Simulation summary

- MgZnSi [F-43m, no. 216]: r2SCAN meta-GGA (remark: doubtful) ΔE_mix vs. Fm-3m Mg2Si and Fm-3m Zn2Si -9.778 meV/atom